DFT results

## Bi2Ge3O9 [P6_3/m]
r2SCAN+D3(BJ) results
calculated largest E_g near the Fermi energy: 3.701 eV
calculated energy separation between the highest filled and lowest empty states: 3.701 eV

## Mg6FeO8 [Fm-3m], F substituting for O (5-fold site), 1 in 16
r²SCAN results
mean density of states in a window of roughly ±0.4 eV centred on E_F: 0.097 states/eV per atom
spin polarization near E_F: 94.08 %
total spin moment m_s of the cell: 9 Bohr magnetons
maximum site-projected spin moment: 3.743 Bohr magnetons